With r²SCAN+SOC, we obtain for GaNb2 (I4/mmm) an atomic volume of 17.1 A^3/atom.
Calculations on WInLu5O12 (P1) with DFT-HSE06 yield a calculated energy gap of 4.34 eV.
With Stillinger-Weber (force field), we obtain for Zn4SSe3 (P3m1) (under 6 GPa pressure) a lowest optical-branch frequency at the BZ center (negative for an imaginary mode) of 60.11 cm-1.
With PET-OMAD-S (machine-learned potential), we obtain for ZnBe3S2Se2 (R3m) (-4.5% biaxial strain parallel to (0001), zero out-of-plane strain) an E_strained − E_unstrained of 43.52 meV atom⁻¹ and a direction-averaged in-plane stress σip (positive for tension) of -10.03 GPa.
Calculations on NiRu2 (I4/mmm) with SOGGA yield a lowest optical-branch frequency at the BZ center (negative for an imaginary mode) of 184.2 cm-1.
Calculations on Zr2Au4Se3S3 (Cm) with PBEsol0+SOC yield an atomic volume of 24.8 A^3/atom.
With PET-MAD-S 1.6 (machine-learned potential), we obtain for Al2RuTi (F-43m) a lowest optical-branch frequency at the BZ center (negative for an imaginary mode) of 173.4 cm-1, a direction-averaged lattice contribution to the thermal conductivity at 300 K of 11.83 W/m·K and an average lattice thermal conductivity of the isotopically pure crystal at 300 K of 12.17 W/m·K.
With HSE06+D3, we obtain for fluorite-type SrCl2 (Fm-3m) (-1.6% uniaxial strain along [110]) a lowest optical-branch frequency at the BZ center (negative for an imaginary mode) of 133.5 cm-1.
Calculations on Al5As3P2 (R3m) with PBE0 yield an atomic volume of 21.9 A^3/atom.
Calculations on Au4V (I4/mmm) ((001) in-plane biaxial strain of -1.5%) with DFT-r2SCAN (remark: without LO-TO splitting) yield a top zone-centre optical mode of 249 cm-1.
Calculations on InNi4Y (F-43m) with DFT-HSE06 yield a bulk modulus B of 141 GPa.
Calculations on PbSn3Co2 (Fmm2) with DFT-r2SCAN yield a longest Pb–X distance (X = first-shell neighbor) of 3.457 Å.
Calculations on SnGa2Te (I-42d) with DFT-PBEsol yield a C44 of 29.77 GPa, a VRH Poisson's ratio of 0.269, an isotropic aggregate VP of 3.702 km/s, a transverse sound velocity vt of the polycrystalline aggregate of 2.082 km/s and a θD from elastic constants of 223.0 K.
With DFT-HSE06, we obtain for monoclinic wolframite-type copper tungstate ((010) in-plane biaxial strain of +3%) (remark: not the ground state; doubtful: two programs disagree under PBEsol) a strain perpendicular to the (010) plane of -2.248 %.
Calculations on Pd2HfMg (P4/mmm) with DFT-PBEsol yield a density of electronic states g(E) within roughly 0.2 eV on either side of the Fermi level of 0.564 states/eV per atom, an average band velocity magnitude at EF of 5.874 10⁵ m/s, a Hill shear modulus of 37.75 GPa, a Hill Young's modulus EH of 101.1 GPa, a C11 of 133.7 GPa and a C12 of 99.25 GPa.
With DFT-r2SCAN, we obtain for Zn2AgRu (P4/mmm) a basal-plane ρλ of 11.76 10⁻¹⁶ Ω m² and a product of resistivity and electron mean free path along the c direction of 21.03 10⁻¹⁶ Ω m².
With DFT-r2SCAN, we obtain for Zn3CdSe2Te2 (P3m1) a lowest optical-branch frequency at the BZ center (negative for an imaginary mode) of 28.42 cm-1, a direction-averaged lattice contribution to the thermal conductivity at 300 K of 4.610 W/m·K, a κL (⊥ c, 300 K) of 5.130 W/m·K, a κph ∥ c at 300 K of 3.569 W/m·K and an average lattice thermal conductivity of the isotopically pure crystal at 300 K of 4.737 W/m·K.
With PET-OMat-S (machine-learned potential), we obtain for Ag4ScMg (F-43m) an atomic volume of 19.8 A^3/atom.
Calculations on TiSnS2Se2 (P3m1) (under 2 GPa pressure) with DFT (LDA) yield an atomic volume of 20.5 A^3/atom.
With DFT-HSE06, we obtain for Ni3La2Ge (P-6m2) a lowest optical-branch frequency at the BZ center (negative for an imaginary mode) of 71.90 cm-1.
With DFT-r2SCAN, we obtain for TiNbSi (I4/mmm) an atomic volume of 15.7 A^3/atom.
Calculations on In2ThF6 (P-62m) with DFT-PBEsol yield an E_f of -2.98 eV atom⁻¹.
Calculations on BiSbTe3 (P2/m) (at 1.5 GPa) with rVV10 yield an atomic volume of 33.9 A^3/atom.
Calculations on Al3InAsSb3 (R3m) with DFT-r2SCAN yield an E_f of -0.30 eV atom⁻¹.